Simulation summary

Q: What does r2SCAN molecular dynamics give for a recoiling W atom in WSe2 (2H polytype, bonded to 6 Se, 150-atom cell at 0 K, at r2SCAN+rVV10's lattice, kicked along [-1 0.52 0.48 0.11], 36° from pointing at a bonded neighbour, on a line that passes 0.9 Å from the W atom 3.2 Å ahead, one trajectory after a recoil of 51.4 eV)?
A: The number of surviving Se vacancies is 1, the number of surviving W vacancies is 0.00, the residual misplaced atom count (interstitial, shifted or anti-site) is 1, the number of same-species replacements is 1 and the final displacement of the primary knock-on atom is 0.4 Å.